When an arsenic-for-sulfur substitution ($\mathrm{As_{S}}$) in B1 MgS (substitution level 1/16) is calculated with r²SCAN, the lattice constant a is 5.226 Å, the mean distance from the doped site to its 6 nearest neighbours is 2.656 Å and the change in volume per atom is 1.305 %.

When ordered Sn$_{0.125}$Ge$_{0.875}$ [P3m1, no. 156] is calculated with GGA-PBE, the calculated gap between filled and empty levels is 0.039 eV.